DFT results

## ZrV<sub>4</sub>W (F-43m), neutral vanadium antisite on the Zr site, 24-atom host supercell
LAK results
near-Fermi-level density of states (DOS, window half-width ≈ 0.4 eV): 1.221 states/eV per atom

## Zr<sub>8</sub>C<sub>3</sub>N<sub>5</sub> (Cm), neutral V<sub>Zr</sub> defect (site 3 of 8), 48-atom host supercell
r2SCAN results
near-Fermi-level density of states (DOS, window half-width ≈ 0.4 eV): 0.211 states/eV per atom

## Y<sub>2</sub>ZrPd<sub>9</sub> (P4/mmm)
mTASK results
near-Fermi-level density of states (DOS, window half-width ≈ 0.4 eV): 0.291 states/eV per atom

## AgCu<sub>2</sub>I<sub>4</sub> (I-4), Te<sub>I</sub> defect, 1 out of 20
r2SCAN results
near-Fermi-level density of states (DOS, window half-width ≈ 0.4 eV): 0.749 states/eV per atom